Calculated properties

Formula  Symmetry  System  Theory  Heat of formation [eV atom⁻¹]
Ti₂W₂C₃  C2/m, monoclinic  -  r2SCAN meta-GGA  -0.62
Nb₂SiB  P6₃/mmc, hexagonal  -  MACE-MPA-0 (machine-learned potential)  -0.57
MgSnPAs  Cc  -  r2SCAN meta-GGA  -0.41
ordered Ba₀.₅Sr₀.₅S₃  Pc, monoclinic  (2,2) superlattice  r2SCAN meta-GGA  -1.25